Simulation summary

## ScNi4Cu [F-43m]
DFT (PBEsol) results
E_form: -0.31 eV/atom

## BiLaO2Cl2 [P4mm]
HSE06 hybrid DFT results
E_form: -2.30 eV/atom

## InSrN [P4/nmm]
optB86b-vdW results
E_form: -0.60 eV/atom

## Cu2P [Fm-3m]
r2SCAN meta-GGA results
E_form: -0.12 eV/atom

## Al4InN3As2 [R3m]
DFT-LDA results
remark: doubtful: it includes the strain energy of another functional's geometry
E_form: -0.62 eV/atom

## Zr3PtCu2Al3 [P-62m]
MS2 results
E_form: -0.69 eV/atom

## EuMoCoP2 [I-4m2]
DFT (PBEsol) results
E_form: -0.86 eV/atom

## Mg2Al3In3 [C222]
HSE06 hybrid DFT results
E_form: 0.04 eV/atom

## Al2Ni3AuTi2 [P-4m2]
r2SCAN+rVV10 results
E_form: -0.56 eV/atom

## stannite SnCdCu2Se4
r2SCAN meta-GGA results
E_form: -0.45 eV/atom

## Ca3CdRu2Zn6 [R3m]
DFT (PBEsol) results
E_form: -0.21 eV/atom

## RhPt2Sn [P4/mmm]
HSE06 hybrid DFT results
E_form: -0.53 eV/atom